DFT results

Calculations on an ordered monolayer of the thiol C6H6S (R-SH → RS* + H*, R = phenyl, H* on a surface anion) on bare tetragonal SrTiO3(001), TiO2-ended (coverage 2.2 molecules nm⁻², 2 per surface cell) with BEEF-vdW on rev-vdW-DF2 geometries (remark: not checked against measurements) yield a grafting energy per molecule from the vapour onto the ungrafted surface (favourable when negative) of -1.26 eV.
Calculations on an ordered monolayer of the phosphonic acid C8H19O3P (R-PO(OH)2 → RPO3H* + ½ H2, R = octyl) on clean Al(111) single-crystal surface (coverage 3.63 molecules nm⁻², 1 per surface cell) with rev-vdW-DF2 (remark: not checked against measurements; a thicker slab binds a little more weakly) yield a grafting energy per molecule from the vapour onto the ungrafted surface (favourable when negative) of -3.10 eV and a reaction energy per unit area relative to the uncoated surface and gas-phase molecules (negative = favorable) of -11.2 eV/nm².
With rev-vdW-DF2, we obtain for an ordered monolayer of the phosphonic acid C12H27O3P (R-PO(OH)2 → RPO3H* + H*, R = dodecyl, H* on a surface anion) on clean GaN(10$\bar{1}$0) (coverage 3.04 molecules nm⁻², 1 per surface cell) (remark: not checked against measurements; protons moved, so the layer isn't quite the equation's product) a grafting energy per molecule from the vapour onto the ungrafted surface (favourable when negative) of -6.00 eV and a reaction energy per unit area relative to the uncoated surface and gas-phase molecules (negative = favorable) of -18.2 eV/nm².
Calculations on an ordered monolayer of the amine C10H6F17N (R-NH2 → RNH2*, R = 1H,1H,2H,2H-perfluorodecyl) on clean RuAl(110) (coverage 2.28 molecules nm⁻², 2 per surface cell) with rev-vdW-DF2 (remark: not checked against measurements; r2SCAN+rVV10's magnetism here may be an artefact) yield a grafting energy per molecule from the vapour onto the ungrafted surface (favourable when negative) of -1.86 eV, a reaction energy per unit area relative to the uncoated surface and gas-phase molecules (negative = favorable) of -4.2 eV/nm² and a bare-surface work function Φ$_{0}$ of 4.94 eV.
With rev-vdW-DF2, we obtain for an ordered monolayer of the amine C4H11N (R-NH2 → RNH2*, R = butyl) on bare (001) face of tetragonal W$_{2}$N adopting the β-Mo$_{2}$N structure (coverage 3.64 molecules nm⁻², 2 per surface cell) (remark: not checked against measurements; the uncoated surface has a lower, rebuilt form) a grafting energy per molecule from the vapour onto the ungrafted surface (favourable when negative) of -1.61 eV and a reaction energy per unit area relative to the uncoated surface and gas-phase molecules (negative = favorable) of -5.9 eV/nm².
Calculations on an ordered monolayer of the carboxylic acid C19H38O2 (R-COOH → RCOO* + ½ H2, R = octadecyl) on bare Co(0001) (5.44 molecules per nm², 2 per cell) with BEEF-vdW on rev-vdW-DF2 geometries (remark: not checked against measurements) yield a grafting energy per molecule from the vapour onto the ungrafted surface (favourable when negative) of -1.70 eV and a bare-surface work function Φ$_{0}$ of 5.14 eV.
With optB88-vdW on rev-vdW-DF2 geometries, we obtain for an ordered monolayer of the thiol C12H26S (R-SH → RS* + ½ H2, R = dodecyl) on bare WC(0001), ending in W (coverage 3.9 molecules nm⁻², 2 per surface cell) (remark: not checked against measurements) a grafting energy per molecule from the vapour onto the ungrafted surface (favourable when negative) of -3.79 eV.
With rev-vdW-DF2, we obtain for an ordered monolayer of the phosphonic acid C18H39O3P (R-PO(OH)2 → RPO3H* + ½ H2, R = octadecyl) on clean Rh(111) single-crystal surface (coverage 4.02 molecules nm⁻², 1 per surface cell) (remark: not checked against measurements) a grafting energy per molecule from the vapour onto the ungrafted surface (favourable when negative) of -2.94 eV, a reaction energy per unit area relative to the uncoated surface and gas-phase molecules (negative = favorable) of -11.8 eV/nm² and a bare-surface work function Φ$_{0}$ of 5.45 eV.
Calculations on an ordered monolayer of the carboxylic acid C8H8O2 (R-COOH → RCOO* + ½ H2, R = benzyl) on clean Cu(100) single-crystal surface (coverage 3.94 molecules nm⁻², 2 per surface cell) with optB88-vdW on rev-vdW-DF2 geometries (remark: not checked against measurements) yield a grafting energy per molecule from the vapour onto the ungrafted surface (favourable when negative) of -1.65 eV.
Calculations on an ordered monolayer of the thiol C7H8S (R-SH → RS* + H*, R = benzyl, H* on a surface anion) on bare anatase TiO$_{2}$(101) slab (coverage 3.45 molecules nm⁻², 2 per surface cell) with optB88-vdW on rev-vdW-DF2 geometries (remark: not checked against measurements; protons moved, so the layer isn't quite the equation's product) yield a grafting energy per molecule from the vapour onto the ungrafted surface (favourable when negative) of -1.40 eV.